We ran r2SCAN+rVV10 on wurtzite-type AlN with indium substituted on 16.7% of the cation sites ((0001) film at -2% biaxial strain, one quasi-random Al40In8N48 cell) (remark: not checked against measurements) and found that its static permittivity perpendicular to c (at fixed strain) is 8.08 and its static permittivity along c (at fixed strain) is 9.42.
When an O atom (bonded to 2 In and 1 Ga; 3.19 Å from the defect) at an O vacancy holding two H (charge 0; as two H on metals; the missing O was bonded to 2 In and 2 Zn; nearest metals Zn at 2.1 Å, In at 2.2 Å, Zn at 2.6 Å, In at 3.2 Å and Ga at 3.4 Å) in a-InGaZnO₄ at a low density of 5.24 g/cm³ is calculated with r2SCAN meta-GGA (remark: such values missed their lab check; a learned potential made the glass; includes a lasting rearrangement of the glass), the quadrupole coupling C_Q of ¹⁷O is 4.94 MHz and the field-gradient asymmetry η is 0.32.
When solid Ti(C13H21)(Me)3 (C13H21 has SMILES CC(C)(C)c1cc[c-](C(C)(C)C)c1) (molecular crystal, space group P21/c, 4 formula units per primitive cell, hypothetical packing copied from the Hf analogue) is calculated with r2SCAN-D4//rev-vdW-DF2 (remark: the same calculation in rev-vdW-DF2 missed its lab check on differences between like compounds), the static sublimation energy (no vibrations) is 84.0 kJ/mol, the sublimation enthalpy at 298 K (estimated as the static energy minus 2RT) is 79.1 kJ/mol and the D4 dispersion part of the static sublimation energy is 60.2 kJ/mol.
We ran r2SCAN + SOC on HfNi₃ [P6₃/mmc] (r2SCAN structure) and found that its ballistic conductance per area (across the (0001) plane) is 0.259 ×10¹⁵ S/m², its ballistic conductance per area (across the (10-10) plane) is 0.151 ×10¹⁵ S/m², its ballistic conductance per area (across the (11-20) plane) is 0.152 ×10¹⁵ S/m² and its ballistic conductance per area (across the (10-11) plane) is 0.215 ×10¹⁵ S/m².
We ran ωB97X-D3(BJ) on the entrance-channel complex of the gas-phase PtCl₂(CO)₂ + CH₃ → PtCl(CO)₂ + CH₃Cl abstraction (doublet) and found that its Pt-Cl distance (bond that the reaction breaks) is 2.30 Å, its Pt-Cl Mayer bond order (bond that the reaction breaks) is 0.80, its C-Cl distance (bond that the reaction forms) is 3.02 Å and its C-Cl Mayer bond order (bond that the reaction forms) is 0.04.
When the dissociation of adsorbed NO into adsorbed N and O on Ni/Si-terminated NiSi(111) is calculated with rev-vdW-DF2 (remark: not checked against measurements), the reaction energy (each species adsorbed separately) is -2.54 eV.
When Ir(CO)(NO)(g) dissociating to Ir(CO)(g) and NO(g) is calculated with ωB97M-V//ωB97X-D3(BJ) (remark: not checked against measurements; unsure, as CCSD(T) disagrees), the bond dissociation energy at 0 K is 2.04 eV.
When Pb-substituted rutile TiO₂ (8-f.u. supercell, 1 Pb_Ti, 1 oxygen vacancy) (lowest arrangement found, stress-free, space group Cm, the ideal rutile cell's axes a ≤ b) is calculated with DFT (PBEsol) (remark: not checked against measurements; the rutile cell is partly reconstructed), the lattice constant a is 4.678 Å, the lattice constant b is 4.678 Å, the lattice constant c is 2.965 Å, the volume per formula unit is 32.40 Å³ and the largest deviation of a cell angle from 90° is 2.8 degrees.
When DEZn adsorbed on clean Mo(110) (coverage 0.89 per nm², intact) is calculated with r2SCAN+rVV10 (remark: at best metastable, as a reacted form is lower in r2SCAN+rVV10), the shortest bond from adsorbate Zn to surface Mo is 2.58 Å, the shortest bond from adsorbate C to surface Mo is 2.37 Å, the largest change in Zn-C bond length on adsorption is 0.279 Å, the largest change in C-H bond length on adsorption is 0.030 Å and the largest change in C-C bond length on adsorption is -0.011 Å.
We ran r2SCAN+rVV10 on the reaction H* + H* → H2(g) (recombinative desorption) at neighbouring atoms of two dimers in one row (Si-H and Si-H) on otherwise bare Si(001)-2×1 with one Ga atom in the nearest like top site that isn't bonded to the site (2.36 nm² cell) (remark: not checked against measurements; a bare dimer is flat rather than buckled in some state) and found that its reaction energy (to the separated products) is 1.96 eV and its reaction energy (to the adsorbed products, before desorption) is 2.14 eV.
When vacant O site in amorphous In–Zn oxide (In:Zn = 1:1) (mean over sites, Fermi level at the conduction band minimum, against ½O2) is calculated with HSE06 (relaxed in HSE06) (remark: a learned potential made the glass; not checked against measurements; some of its traps are shallow in r2SCAN, and may ionise in a larger cell), the formation energy (charge 0) is 3.13 eV.
When polar orthorhombic (Pca21) ZrO₂ with Ti on 6.25% of the cation sites ((001) film at +1% biaxial strain, one quasi-random Zr30Ti2O64 cell, uniform polarization reversal with the polar and spacer layers swapping roles) is calculated with r2SCAN+rVV10, the mean travel of the anions relative to the cations is 0.517 Å and the effective charge of an anion over its travel is -1.93 e.
When SiF₄ on a Ge(100)-(2×1) slab whose dimer atoms each carry one H (coverage 0.78 per nm², intact) is calculated with r2SCAN+rVV10 (remark: not checked against measurements), the adsorption energy (negative if bound) is -0.26 eV.
When the reaction [C6H4N3]* + HfCp(NMe2)3 → NMe2* + [C6H4N3]Hf(C5H5)(NMe2)2 (HfCp(NMe2)3 = (cyclopentadienyl)tris(dimethylamido)hafnium) at a full inhibitor layer of benzotriazole (bound by benzotriazole + OH* → C6H4N3* + H2O; 2.1 per nm²), less one molecule per cell, on a-SiO₂ slab with 4.1 surface OH per nm² (1.45 nm² cell, gas at 10 Pa) is calculated with transition-state theory on HSE06-D3(BJ)//r2SCAN+rVV10 (remark: not checked against measurements; an unconfirmed saddle; one patch of a glass that a learned potential made; the reference layer relaxed to a lower form; the slab has a lower form; with estimated vibrations), the log10 of the rate constant of the reaction from the adsorbed state in s⁻¹ (250 °C) is 1.1.
When β-Ga2O3 (C2/m) with Ce on 8.33% of the Ga sites (3.2×10²¹ cm⁻³) (periodic array of neutral dopants, site beside 6 O, at the undoped r2SCAN lattice, no spin-orbit coupling) is calculated with HSE06 on r2SCAN geometries (remark: not checked against measurements), the shift of the conduction band edge on doping (aligned at the host's cores) is 0.311 eV, the spectral weight kept by the conduction band edge is 82 %, the share of the conduction band edge on Ce is 1.8 % and the spin splitting of the conduction band edge (minority minus majority) is -0.002 eV.
We ran ωB97M-V/SMD//B3LYP-D4 on the wet-etch step in which HF and H₃O⁺ in water jointly break the Ge-O bond of the GeO₂ cluster model GeF₃-OGe(OH)₃ (3 further explicit waters, etchant at 1 mol/L, its parts already together, associative path) (remark: this method missed its lab check) and found that its Gibbs energy barrier at 25 °C (largest rise from the reactants or any minimum reached first) is 40.6 kJ/mol and its log10 of the Eyring rate per bond in s⁻¹ (25 °C, 1 mol/L of preassociated etchant) is 5.7.
When an O atom (neighbours Ga at 1.85 Å (which has 4 O), Ga at 1.96 Å (4 O), In at 2.11 Å (6 O); 3.69 Å from the defect) at interstitial H (charge -1; as H on metal; nearest metals Zn at 1.6 Å, Ga at 1.8 Å, In at 3.1 Å, Ga at 3.2 Å and Ga at 3.2 Å) in amorphous In-Ga-Zn-O (In:Ga:Zn = 1:2:1) is calculated with HSE06 ΔSCF on r2SCAN geometries (remark: not checked against measurements; a learned potential made the glass; usually not the lowest form at this charge; without the cell's charged background, about 0.2 eV higher per unit of positive charge), the core-level O 1s binding-energy shift (relative to its element's mean in the defect-free film) is -0.74 eV.
When tetragonal P42/nmc HfO₂ with Ti substituting 6.25% of the cations (clamped to the polar phase's (001) plane at -2% biaxial strain, in its own lowest orientation, one quasi-random Hf30Ti2O64 cell) is calculated with r2SCAN+rVV10 (remark: the tetragonal cell is distorted, and is tetragonal only on average), the volume per cation site is 32.80 Å³ and the mean in-plane stress (positive if tensile) is -5.6 GPa.
When the recoil ejection of N from the surface of rearranged form of bare β-Si3N4(0001) (kick 25° from the outward normal at a random open azimuth to the N atom, which has 2 N-Si bonds to the surface and is outermost, 1.50 nm² cell at 0 K, one trajectory after a recoil of 9.981 eV) is calculated with r2SCAN molecular dynamics, the rise of the N (at 5.5 fs) is 0.56 Å, the rise of the N (at 10.93 fs) is 1.02 Å, the rise of the N (at 19.22 fs) is 1.51 Å, the rise of the N (at 32.82 fs) is 2.04 Å and the rise of the N (at 53.47 fs) is 2.51 Å.
When S in place of O at the 180° domain wall on (010) in polar orthorhombic (Pca21) Hf0.5Zr0.5O2 (with the tetragonal pattern reversed and the polar layers in register, which is locally Pbca, cations ordered in planes that alternate along c, charge 0, defect at (0.25, 0.75, 0.25) of the non-polar parent's cell, 3-fold O site, one defect per 53 Å² of wall, wall moving with oxygen crossing the cation plane) is calculated with PBEsol on r2SCAN+rVV10 geometries (remark: not checked against measurements), the barrier for the wall to step through the defect (easier direction) is 0.655 eV, the barrier for the wall to step through the defect (harder direction) is 0.675 eV, the highest overall climb for the wall to pass the defect (easier direction) is 0.790 eV, the highest overall climb for the wall to pass the defect (harder direction) is 0.790 eV and the barrier for the same area of wall without the defect is 0.729 eV.
When Hacac adsorbed on Al/Ir-terminated IrAl(110) (Hacac: acetylacetone (enol)) is calculated with optB88-vdW//rev-vdW-DF2 (remark: the same calculation in rev-vdW-DF2 missed its lab check on binding energies), the harmonic free energy of adsorption at 10 Pa (200 °C) is 0.01 eV, the harmonic free energy of adsorption at 10 Pa (300 °C) is 0.33 eV and the harmonic free energy of adsorption at 10 Pa (400 °C) is 0.64 eV.
We ran ωB97M-V//ωB97X-D3(BJ) on Br⁻ formation via the gas-phase ion-pair process BaBr + e → Br⁻ + Ba⁺ + e (remark: not checked against measurements) and found that its thermochemical threshold energy at 0 K is 5.88 eV.
When a surface O atom (bonded to H, and to C of the adsorbate; donating an H bond to O; 2.0 Å above the adsorbate-free surface's top heavy atom) beside reacted butanal (turned into C4H9O2 (with OH from the slab, on Ti)) on TiN(111) with a complete O monolayer at the would-be N positions and 1/3 ML of H bound to O (coverage 1.08 per nm²) is calculated with r2SCAN+rVV10 (remark: an idealized termination; other products may be lower), the bond length O-H is 0.97 Å, the bond length O-C (to the adsorbate) is 1.37 Å and the hydrogen-bond length from H to its acceptor (donated to O) is 1.96 Å.
When an In atom (neighbours O at 2.13, 2.17, 2.17, 2.18, 2.21 and 2.31 Å; nearest metal Zn at 3.01 Å; 3.83 Å from the defect) at interstitial H (charge 0; as H on metal; nearest metals Zn at 1.7 Å, Zn at 2.0 Å, Ga at 2.6 Å, Ga at 3.3 Å and In at 3.3 Å) in amorphous In-Ga-Zn-O (In:Ga:Zn = 1:1:2) is calculated with r2SCAN meta-GGA (remark: a learned potential made the glass; the structure isn't a minimum in HSE06; this form is never the stable one in HSE06), the net s spin on the atom (in its PAW sphere) is -0.003 electrons, the net p spin on the atom (in its PAW sphere) is -0.002 electrons and the net d spin on the atom (in its PAW sphere) is 0.001 electrons.